Computed values

* rhombohedral HgPbSeTe (space group R3m): rSCAN (remark: doubtful: the average over energy may be far from the value at the Fermi level itself, and can even change the other way) DOS within ~0.2 eV of E_F 0.156 states/eV per atom
* trigonal In2BSb3 (space group P-3m1): DFT-PBEsol DOS within ~0.2 eV of E_F 0.443 states/eV per atom
* HfTa3Si4 (space group Pmmm): DFT-PBEsol DOS within ~0.2 eV of E_F 0.397 states/eV per atom
* orthorhombic ScGe (scandium germanide) (space group Cmcm), +1% (100) biaxial strain: DFT-PBE DOS within ~0.2 eV of E_F 0.516 states/eV per atom, average Fermi velocity 4.341 10⁵ m/s